First-principles data

- ferroelectric orthorhombic hafnia, diffusion of interstitial tin, path: the lowest for long-range travel along one line, charge 0: HSE (remark: a rival form or path lies close; not checked against measurements) migration volume (positive if pressure raises the barrier) -1.3 Å³, slope of the migration barrier with tensile biaxial strain in the (001) plane 18 meV/%, slope of the migration barrier with tensile strain under uniaxial stress along [100] -7 meV/%
- amorphous In-Ga-Zn oxide (In:Ga:Zn = 1:4:1), O atom (bonded to 1 In and 2 Ga; 3.70 Å from the defect) at an O vacancy (charge +2; the missing O was bonded to 2 In and 1 Ga; nearest metals Ga at 2.2 Å, In at 2.5 Å, In at 2.6 Å, Ga at 3.1 Å and In at 3.4 Å): r²SCAN (remark: such values missed their lab check; a learned potential made the glass) quadrupole coupling C_Q of ¹⁷O 6.48 MHz, field-gradient asymmetry η 0.30
- IGZO (P2/m, No. 10), zinc–zinc defect pair (ZnGa–ZnGa), cation-ordered cell, minimum-energy defect configuration for every charge state: HSE (remark: the supercell may bias an open shell's anisotropy; not checked against measurements) change in formation energy at a hydrostatic volume change of -1.5% (charge -1, Fermi level at the valence band top) 93 meV, change in formation energy at a hydrostatic volume change of +1.5% (charge -1, Fermi level at the valence band top) -99 meV, change in formation energy at -2% biaxial strain in the (001) plane (charge -1, Fermi level at the valence band top) 243 meV, change in formation energy at +2% biaxial strain in the (001) plane (charge -1, Fermi level at the valence band top) -202 meV, change in formation energy at -1% strain under uniaxial stress along [100] (charge -1, Fermi level at the valence band top) 8 meV, change in formation energy at +1% strain under uniaxial stress along [100] (charge -1, Fermi level at the valence band top) -8 meV
- Mo(NH)Cl3 adsorbed on Mo/N-terminated β-Mo2N(001): rev-vdW-DF2 (remark: the program warned about an electronic state) shortest bond from adsorbate Mo to surface Mo 2.82 Å, shortest bond from adsorbate Cl to surface Mo 2.48 Å, shortest bond from adsorbate N to surface Mo 2.02 Å, longest Mo-Cl bond length within the adsorbate 2.48 Å, Mo-N bond length within the adsorbate 1.87 Å, N-H bond length within the adsorbate 1.03 Å
- clean copper (111) surface, reaction Ru(tmm)(CO)3 → Ru(tmm)(CO)2* + CO* (Ru(tmm)(CO)3 = tricarbonyl(trimethylenemethane)ruthenium) at a full inhibitor layer of butanethiol (bound by BuSH → C4H9S* + ½ H2; 6.1 per nm²), lateral cell area: 1.48 nm²: r2SCAN+rVV10 (remark: not checked against measurements; a structure isn't fully relaxed; a surface atom is drawn up, over an unknown barrier; from a constrained structure, not a true saddle; the inhibitors move aside, over an unknown barrier) transition-state energy (relative to the separated reactants) 4.01 eV, activation barrier (from the adsorbed state) 4.33 eV, shift of the transition-state energy by the inhibitor (inhibited less uninhibited surface, each at its best site) 4.77 eV
- TiO2 in its rutile form, (100) film strained 50% of the way to the lattice of RhO2, space group Pnn2, the ideal rutile cell's axes, single domain at 0 K and fixed strain: GGA-PBEsol (remark: the same calculation in r2SCAN+rVV10 missed its lab check; functionals disagree on whether it's polar; the cell is polar, so this may be a frozen ferroelectric's response; undoped rutile TiO2 comes out much too soft) mean static permittivity 186, static permittivity normal to the film 200, static permittivity along a 200, static permittivity along b 175, static permittivity along c 184
- reaction Me-amd* + O* → CH3NC(CH3)NCH2* + OH* on Ru(10-11), Me-amd: N,N'-dimethylacetamidinate: harmonic transition-state theory on RPBE//rev-vdW-DF2 log10 of the forward rate constant in s⁻¹ (200 °C, per site at unit coverages) -2.8, log10 of the forward rate constant in s⁻¹ (300 °C, per site at unit coverages) -0.1, log10 of the forward rate constant in s⁻¹ (400 °C, per site at unit coverages) 1.9, log10 of the backward rate constant in s⁻¹ (300 °C, per site at unit coverages) 0.1
- gas-phase reaction GaMeCl2 → GaMeCl + Cl: CCSD(T)//PBE0-D3(BJ) (remark: not checked against measurements) bond dissociation enthalpy at 298 K 426.3 kJ/mol